DFT results

With r²SCAN, we obtain for hydrogen substituting for oxygen in ZnInGaO4 (zinc indium gallium oxide) (No. 160) (ordered configuration, O site with Ga_1Zn_3 coordination, +1 charge state) an interatomic separation r(H-Zn) for the 2 Zn atoms closest to H of 1.90 Å, a H–Zn stretching force constant for the 2 nearest Zn neighbors of 0.0 eV/Å², a distance between H and its 3rd closest Zn neighbor of 1.92 Å, a k_stretch(H–Zn) for the 3rd nearest Zn of -0.2 eV/Å², a minimum hydrogen–gallium separation r_min of 2.69 Å and a bond-stretching force constant k between H and its nearest Ga neighbor of -0.5 eV/Å².

With r2SCAN+rVV10 on rev-vdW-DF2 geometries, we obtain for an ordered monolayer of the thiol C8H18S (R-SH → RS* + H*, R = octyl, H* on a surface anion) on bare α-Al2O3(0001) (remark: this kind of calculation missed its lab check) a packing density with the lowest energy per molecule among 2.56, 3.41 and 5.11 of 2.56 molecules/nm².

With HSE06 (partly with r2SCAN force constants) + T-matrix and Boltzmann transport, we obtain for Sb on In's site in bixbyite In2O3 (Ia-3) (S6-symmetric In site, charge +2, no free-carrier scattering, 1e20 defects/cm³) (remark: the same calculation in r2SCAN missed its lab check on dopants that give free carriers; the defect's scattering is probably a little low) a ⟨τph-def⁻¹⟩ at 0.5 THz of 0.0061 ns⁻¹, a ⟨τph-def⁻¹⟩ at 1 THz of 0.099 ns⁻¹, a ⟨τph-def⁻¹⟩ at 1.5 THz of 0.53 ns⁻¹, a ⟨τph-def⁻¹⟩ at 2 THz of 1.9 ns⁻¹, a ⟨τph-def⁻¹⟩ at 3 THz of 19 ns⁻¹ and a ⟨τph-def⁻¹⟩ at 4 THz of 52 ns⁻¹.

With PBE0-D3(BJ)//ωB97X-D3(BJ), we obtain for the gas-phase dissociative ionization e⁻ + Mo(NtBu)2Br2 → Mo(NtBu)2Br⁺ + Br + 2 e⁻ (remark: not checked against measurements) a thermochemical threshold at 0 K of 10.81 eV.

With B3LYP-D4/C-PCM, we obtain for the third transition state in the aqueous cleavage of the Ge-Ge bond of GeH(GeH3)F-GeH3 (a cluster model of germanium) by F⁻ (3 further explicit waters, etchant at 1 mol/L, associative path; at this point: H transfer) a Ge–Ge(leaving group) distance of 4.203 Å and an imaginary frequency magnitude of 568 cm^-1.

Calculations on a metal with a share of the trapped electrons at an O vacancy (charge 0) in amorphous InGaZnO_x (In/Ga/Zn molar ratio 1/1/4) with LAK on r2SCAN geometries (remark: such values missed their lab check, which had only other elements; a learned potential made the glass; some sites may ionize in a larger cell) yield a mean abs(C_Q) of ¹¹⁵In over 6 sites where the atom is In of 228 MHz, a minimum magnitude of the ¹¹⁵In quadrupolar coupling constant C_Q over 6 In sites of 111 MHz, an unsigned quadrupolar coupling C_Q of the ¹¹⁵In nucleus, greatest value among 6 sites where the species is In of 378 MHz and a standard deviation (1σ) of the magnitude of the ¹¹⁵In quadrupolar coupling constant C_Q over 6 In sites of 98 MHz.

With HSE06+rVV10 on r2SCAN+rVV10 geometries, we obtain for 1T-PtSe2 monolayer, free-standing, with one top-side Se point vacancy and one Ru atom (remark: not checked against measurements; the top is a crossing of two electronic states) a top-to-bottom penetration barrier (Eb) from the as-landed adsorbed state of 3.01 eV and a through-layer migration barrier for an atom landing on the lower face, relative to its landing site of 0.15 eV.

With rev-vdW-DF2, we obtain for the reaction Al(CH3)2Cl* → Al(CH3)Cl* + CH3* on Al/Co-terminated CoAl(110) precovered with 1.9 (EtCp) per nm² (1.6 nm² cell) (remark: this method missed its lab check on clean surfaces' barriers) an apparent activation barrier, referenced to the gas-phase reactant of -1.24 eV.